{"compound": "amorphous InGaZnO4 with 6.9 OH per nm²", "system": "C atom (bonded to H and 2 O) of intact adsorbed HCOOH, coverage 0.86 per nm²", "method": "HSE06 ΔSCF on r²SCAN+rVV10 geometries", "remark": "not checked against measurements; one small patch, and a learned potential made the glass; the surface is metastable, as it has a lower form; less sure, as electrons probably drifted into a level that the hole pulls down", "ΔBE(C 1s) vs. C bonded to H and 2 O in HCOOH(g) [eV]": -1.48}